Computed values

r2SCAN with spin–orbit coupling predicts that NiMnSe4 [P2/m] has an orbital moment μL of Ni for spins parallel to [1 0 0.07] of 0.015 μ_B, an orbital moment μL of Mn for spins parallel to [1 0 0.07] of 0.028 μ_B, a Ni orbital moment for magnetization along the b axis of 0.008 μ_B and a Mn orbital moment for magnetization along the b axis of 0.022 μ_B. r2SCAN with spin–orbit coupling predicts that VAsTe [Immm] has an orbital magnetic moment of vanadium with spins along the a axis of 0.001 μ_B, an orbital magnetic moment of arsenic with spins along the a axis of -0.002 μ_B, an orbital magnetic moment of tellurium with spins along the a axis of 0.003 μ_B, an orbital moment μL of V for spins parallel to [0 0.36 1] of -0.021 μ_B, an orbital moment μL of As for spins parallel to [0 0.36 1] of 0.002 μ_B and an orbital moment μL of Te for spins parallel to [0 0.36 1] of 0.007 μ_B. r2SCAN with spin–orbit coupling predicts that FePt3Ga [C2/c] has a Fe orbital moment for magnetization along the b axis of 0.060 μ_B, a Ga orbital moment for magnetization along the b axis of -0.002 μ_B, an orbital moment μL of Fe for spins parallel to [1 0 0.80] of 0.064 μ_B and an orbital moment μL of Ga for spins parallel to [1 0 0.80] of -0.003 μ_B. r2SCAN with spin–orbit coupling predicts that 6H-perovskite Ba₃LuRu₂O₉ has an orbital magnetic moment of ruthenium with spins along c of -0.018 μ_B and an orbital magnetic moment of ruthenium with spins along the a axis of 0.016 μ_B. r2SCAN with spin–orbit coupling gives the Fe-Cu-Zn compound FeCu₂Zn [P4mm, no. 99] an orbital magnetic moment of iron with spins along c of 0.056 μ_B and an orbital magnetic moment of iron with spins along the a axis of 0.057 μ_B. r2SCAN with spin–orbit coupling gives MoMn₂B₄ (molybdenum manganese boride) [Immm, no. 71] an orbital magnetic moment of manganese with spins along the a axis of 0.017 μ_B and a Mn orbital moment for magnetization along the b axis of 0.020 μ_B. r2SCAN with spin–orbit coupling gives the Zr-Fe-Rh compound Zr₄Fe₃Rh [Pmmm, no. 47] an orbital magnetic moment of rhodium with spins along the a axis of 0.019 μ_B and an orbital magnetic moment of rhodium with spins along c of 0.016 μ_B. r2SCAN with spin–orbit coupling predicts that Cr₂FeIrN (chromium iron iridium nitride) [Pmm2, no. 25] has an orbital magnetic moment of iridium with spins along c of 0.048 μ_B, an orbital magnetic moment of nitrogen with spins along c of 0.001 μ_B, an orbital magnetic moment of iron with spins along the a axis of 0.048 μ_B, an orbital magnetic moment of iridium with spins along the a axis of 0.027 μ_B and an orbital magnetic moment of nitrogen with spins along the a axis of 0.002 μ_B.